Simulation summary

[r2SCAN+rVV10] α-quartz SiO2(10-10) surface with 7.6 vicinal Si-OH groups per nm², etch step (*O)SiF3 + HF(g) + HF(g) → *OH + HF(g) + SiF4(g) (HF breaking the last Si-O back bond, with a second HF as the proton's relay; once the site has reacted with 2 HF), 1.31 nm² surface cell: vacuum-aligned HOMO level of the starting slab = -8.33 eV, lowest unoccupied orbital energy of the initial slab on the absolute vacuum scale = -2.16 eV, E_HOMO − E_vac of the slab (after the step, any gaseous product desorbed) = -8.51 eV, slab LUMO energy vs. vacuum after reaction, with any gas-phase product removed = -2.15 eV
[r2SCAN+rVV10] Si(100)-(2×1):H (one H per dimer atom), reaction Si-H* + Zr(MeCp)2Me(OMe) → Si-Zr(MeCp)2(OMe)* + CH4 (ligand exchange on a hydrogen-ended surface), 1.18 nm² supercell (remark: its k-points omit Γ, so the gap may be too wide): vacuum-referenced highest occupied level of the unreacted slab = -5.26 eV, position of the initial slab's lowest empty electronic state relative to E_vac = -3.56 eV, E_HOMO − E_vac of the slab after the reaction step with any gaseous product removed = -4.03 eV, energy of the slab's lowest unoccupied state relative to the vacuum level after reaction and removal of any gas-phase product = -2.36 eV